DFT results

Q: What does r2SCAN+U give for Na$_2$CoGeO$_4$ (Pc, No. 7)?
A: The magnetisation μ$_{0M}$ is 0.33 T.